At the r2SCAN+rVV10 level, acetone adsorbed on amorphous SiO2 with 4.1 F per nm² (adsorbed as the whole molecule, 0.69 per square nanometre) (remark: one small patch, and a learned potential made the glass; the surface is metastable, as it has a lower form; at best metastable, as a reacted form is lower in r2SCAN+rVV10) shows a shortest intermolecular-type (nonbonded) O···O distance, adsorbed species to surface of 2.75 Å.